{"compound": "amorphous gallium zinc oxide with an atomic Ga:Zn ratio of 1:1", "system": "Ga atom (bonded to 4 O at 1.79 to 1.92 Å), no defects, quench #6", "method": "HSE06 on r2SCAN geometries", "remark": "such values missed their lab check; a learned potential made the glass", "C_Q(⁷¹Ga) [MHz]": -26.2}